crystal & space group & system & method & mean Bader charge per atom for 3 O atoms lying 1.9 Å from the defect center [e] & mean Bader charge per atom for 3 O atoms lying 2.1 Å from the defect center [e] & net atomic charge from Bader analysis for one Al atom 2.7 Å from the center of the defect [e] & mean Bader charge per atom for 3 Al atoms lying 2.8 Å from the defect center [e] & mean Bader charge per atom for 3 O atoms lying 3.2 Å from the defect center [e] & mean Bader charge per atom for 2 Al atoms lying 3.2 Å from the defect center [e] \\
\hline
α-Al2O3 & R-3c & Ga on Al's site, charge 0 & r2SCAN meta-GGA & -1.57 & -1.61 & 2.52 & 2.52 & -1.68 & 2.52 \\